Computed values

r²SCAN+rVV10 with HSE06 band edges run on TlBiTe2 (R-3m), Tm on Bi's site, in the growth that favours it most finished: formation energy with Fermi level in mid gap = 0.01 eV